First-principles data

rev-vdW-DF2 gives Zr incorporated on the Y sublattice (Zr_Y) (14-fold site) in hexagonal Y₆PdIn₂ (P-62m, No. 189) (1 out of 18) an electronic density of states near the Fermi level (within about 0.4 eV) of 1.386 states/eV per atom.

revTPSS predicts that Nb incorporated on the Zr sublattice (Nb_Zr) in tetragonal ZrWO₄ (I4₁/amd, No. 141) (1 out of 4) has an electronic density of states near the Fermi level (within about 0.4 eV) of 0.803 states/eV per atom.

r2SCAN+D3(BJ) gives Sn incorporated on the Se sublattice (Sn_Se) (site 1 of 4) in 4H(a)-TaSe₂ (1 out of 32) (remark: doubtful: the cells may differ in a second way, such as a distortion that only some of them made, so their differences needn't come from the stated change) an electronic density of states near the Fermi level (within about 0.4 eV) of 0.468 states/eV per atom.

PBEsol gives a neutral Ge vacancy in Ti3VSi2Ge2 (Pmmm) (32-atom cell) an electronic density of states near the Fermi level (within about 0.4 eV) of 0.743 states/eV per atom.

r2SCAN predicts that rhombohedral ordered Ga₀.₄Al₀.₆ (R-3m, No. 166) has an electronic density of states near the Fermi level (within about 0.4 eV) of 0.350 states/eV per atom.

PBEsol gives In incorporated on the Au sublattice (In_Au) in tetragonal ZrAu (P4/nmm, No. 129) (1 out of 16) an electronic density of states near the Fermi level (within about 0.4 eV) of 0.537 states/eV per atom.

HSE06 gives Al substituting for Zn (8-fold site) in CaCu2Zn9 (P6/mmm) (1 in 27) an electronic density of states near the Fermi level (within about 0.4 eV) of 0.203 states/eV per atom.

AM05 predicts that beta-Cr₂N (P-31m, No. 162) has an electronic density of states near the Fermi level (within about 0.4 eV) of 1.078 states/eV per atom.

HSE06 gives a neutral Ta vacancy (V_Ta) in tetragonal TiTaCo₂ (P4/mmm, No. 123) (supercell of 32 atoms) an electronic density of states near the Fermi level (within about 0.4 eV) of 0.456 states/eV per atom.

r2SCAN+D3(BJ)-ATM predicts that a neutral Ti-on-Al antisite in Ti2AlC (R-3m) (28-atom cell) has an electronic density of states near the Fermi level (within about 0.4 eV) of 0.560 states/eV per atom.

r2SCAN+rVV10 predicts that a neutral H interstitial (Hᵢ) in orthorhombic MgRuNiGa (Pmmm, No. 47) (supercell of 32 atoms) has an electronic density of states near the Fermi level (within about 0.4 eV) of 0.435 states/eV per atom.

r2SCAN predicts that tetragonal Ti₂VMo₅ (I4/mmm, No. 139) has an electronic density of states near the Fermi level (within about 0.4 eV) of 1.022 states/eV per atom.

r2SCAN predicts that orthorhombic Ti₂W₂Co₂NiPt (Cmmm, No. 65) has an electronic density of states near the Fermi level (within about 0.4 eV) of 0.893 states/eV per atom and an alloy formation enthalpy from the Pmmm parent compounds TiWCoPt and TiWCoNi of -0.297 meV/atom.

GFN1-xTB (tight binding) predicts that trigonal Pt₃ZrTeSe₇ (P3m1, No. 156) (remark: doubtful: it relaxed to a cell whose proportions differ from the given one's by over 8%) has an electronic density of states near the Fermi level (within about 0.4 eV) of 0.656 states/eV per atom.

LDA predicts that a neutral Ge vacancy (V_Ge) (site 4 of 6) in rhombohedral ordered Sn₀.₂₅Ge₀.₇₅ (R3m, No. 160) (supercell of 32 atoms) has an electronic density of states near the Fermi level (within about 0.4 eV) of 0.186 states/eV per atom.

PBEsol predicts that a neutral N vacancy (V_N) (next to 1 Ti and 5 Zr) in tetragonal ordered Zr₀.₇₅Ti₀.₂₅N (I4/mmm, No. 139) (supercell of 32 atoms) has an electronic density of states near the Fermi level (within about 0.4 eV) of 0.387 states/eV per atom.